| formula | symmetry | system | theory | electron affinity (EA) [eV] |
|---|---|---|---|---|
| As1 Ba2 O1 P1 Zn2 | Cm | (010) slab, 8.1 Å film | DFT-PBEsol | 2.7 |
| Be1 Se3 Te2 Zn4 | Imm2 | (100) slab, 6.1 Å film | hybrid DFT (HSE06) | 3.6 |
| At1 H4 N1 | P-43m | (110) slab, 12.3 Å film | SG4 | 2.4 |
| InGaNAs | Cm | (010) surface, 5.5 Å film | DFT (r2SCAN) | 4.3 |